Simulation summary

Crystal; Case; Theory; Remark; Closest bonding distance of adsorbate O to surface Hf [Å]; Shortest H···acceptor distance in an O-H···O hydrogen bond from the adsorbate [Å]; Largest Δd(O-H) on adsorption [Å]
adsorbed H2O on a bare monoclinic HfO2 (-111) surface; molecular adsorption, coverage 0.76 nm⁻²; r2SCAN+rVV10; at best metastable, as a reacted form is lower in r2SCAN+rVV10; 2.22; 1.45; 0.104